Calculated properties

r2SCAN+rVV10 gives the reaction HfCl4 → HfCl3* + Cl* at a full inhibitor layer of ethanol (bound by EtOH → C2H5O* + ½ H2; 4.7 per nm²), less one molecule per cell, on Cu (111), bare (cell footprint 1.48 nm²) (remark: the inhibitors move aside, over an unknown barrier) a Bader charge of the reacting Cu atom at the transition state of 0.10 e, a Bader charge of the reacting Hf atom at the transition state of 2.36 e and a Bader charge of the reacting Cl atom at the transition state of -0.59 e.